First-principles data

[HISS] baddeleyite-type hafnia, carbon in an interstitial position (Cᵢ), net magnetization 0 μB (q = 0), 1 μB (q = -1), metastable geometry for q = -1 (remark: a lower electronic state was found; one charge is never the lowest (negative U); such barriers missed their lab check, and real ones can be far lower): Eb,n (classical, CC diagram, q = 0 before capture) = 0.01 eV, Marcus barrier for electron capture in charge state 0 = 0.02 eV